tetragonal AgAs₅Ba₈ (No. 82), Ge atom occupying an As lattice site (Ge_As) (site 1 of 2), 10% Ge doping | MS1 (remark: doubtful: differences from other cells or methods may come from unequal k-meshes, smearings or other settings) | largest atomic spin magnetic moment: 0.257 μB